Simulation summary

ScNbO3 (space group P1, No. 1) by DFT-r2SCAN -> net magnetic moment μ 0.00 μB/atom
MnCr2Te4 (space group Fd-3m, No. 227) by r2SCAN+rVV10 -> net magnetic moment μ 1.57 μB/atom
AuZn2Bi (space group P4/mmm, No. 123) by r2SCAN+rVV10 -> mass per unit volume 11.26 g/cm³, energy relative to competing phases 43 meV atom⁻¹, E_coh 2.54 eV/atom, D(EF) 0.31 per eV per atom
Ag2Pt3S4 (space group P21/c) by r2SCAN+rVV10 -> mass per unit volume 9.50 g/cm³, E_coh 4.48 eV/atom
Mn2CoZn (210) surface (space group P42/mnm, No. 136) by DFT-r2SCAN -> surface energy γ 1.81 J/m²
CsRbK4P2 (10-11) surface (space group R-3m, No. 166) by DFT-r2SCAN -> surface energy γ 0.29 J/m²
PbBiFeMoO6F (021) surface (space group Cc, No. 9) by r2SCAN+rVV10 (remark: perhaps lowered by a distortion) -> surface energy γ 0.26 J/m²
LiMn3 (space group Fm-3m, No. 225) by DFT-r2SCAN -> cell volume per atom 14.6 A^3/atom
Ta3Mo3C (space group Fd-3m, No. 227) by DFT-r2SCAN -> formation energy per atom -0.23 eV/atom
PtTiTe3 (space group R3m, No. 160) by r2SCAN+rVV10 (remark: the magnetic order is undecided) -> largest local moment 0.58 μ_B, saturation magnetization 0.01 T, modulus of the electron spin polarization P(EF) 14 %, energy of the lowest non-ferromagnetic order relative to the ferromagnetic state -2.5 meV per magnetic atom
Re2RuZn2P3 (space group Pm, No. 6) by r2SCAN+rVV10 -> mass per unit volume 10.15 g/cm³, energy relative to competing phases 100 meV atom⁻¹, E_coh 4.89 eV/atom, D(EF) 0.27 per eV per atom
CuInSn2SiN4 (space group P21/c, No. 14) by r2SCAN+rVV10 -> mass per unit volume 6.26 g/cm³, energy relative to competing phases 102 meV atom⁻¹, E_coh 4.48 eV/atom